GGA-PBEsol run on AgInSn(11-20) slab in #156, t_film = 5.2 Å finished: work function = 4.2 eV
PBE+D3(BJ) run on BiSbTe3 in #160, two-dimensional structure, 2L (remark: doubtful) finished: ionization potential = 4.8 eV
GGA-PBEsol run on HfZrAl2N4 in #10 (remark: doubtful: it includes the strain energy of another functional's geometry) finished: energy of mixing from ZrAlN2 and HfAlN2 in the P-3m1 structure = -1.623 meV/atom
GGA-PBE run on LaYTaNbO8 in #3 (remark: doubtful: it includes the strain energy of another functional's geometry) finished: energy of mixing from LaYTa2O8 and LaYNb2O8 in the P2 structure = -0.603 meV/atom
WC run on GaAl3B2As4P2 in #8 (remark: doubtful: the gap is so narrow that the bands may be inverted) finished: hole mass (harmonic mean over directions) = 0.247 m_e
GGA-PBE run on NiCuAl(110) slab in #216, t_film = 5.9 Å finished: theoretical band gap = 0.0 eV
GGA-PBE run on TiTaC2 in #123, Zr at the Ta position, 1 out of 8 (remark: doubtful) finished: density of states within about 0.4 eV of the Fermi level = 0.277 states/eV per atom
r²SCAN run on TaS2, sheet finished: mean in-plane Young's modulus of the sheet = 112.6 N/m
GGA-PBE run on RhAl3 in #123, Au at the Rh position, 1 out of 8 finished: lattice constant a = 2.846 Å, lattice constant c = 7.641 Å, mean distance from the doped site to its 12 nearest neighbours = 2.739 Å, change in volume per atom = 0.719 %
PET-MAD-S 1.6 (machine-learned potential) run on Sc3InAlN5 in #107 finished: lowest optical phonon at the zone centre (negative if imaginary) = -151.9 cm⁻¹
r²SCAN run on B3N2P in #156, S at the P position, 1 out of 4 finished: lattice constant a = 2.763 Å, lattice constant c = 6.977 Å, mean distance from the doped site to its 4 nearest neighbours = 1.887 Å, change in volume per atom = -0.699 %
GGA-PBE run on NbSi2, (0001) film, about 9 Å thick, with V for the outermost Nb finished: work function = 4.2 eV